First-principles data

crystal & system & method & remark & activation barrier [eV] \\
\hline
α-cristobalite SiO2(101) with 4.9 single silanols per nm² & reaction O-Hf(NEt2)3* → O-HfH(NEt2)2* + EtN=CHMe (β-hydride elimination; following O-H* + Hf(NEt2)4 → O-Hf(NEt2)3* + HNEt2; the grafted Hf is bonded to one O and one OH of the surface), 1.63 nm² cell & rev-vdW-DF2//r2SCAN+rVV10 & not checked against measurements & 1.77 \\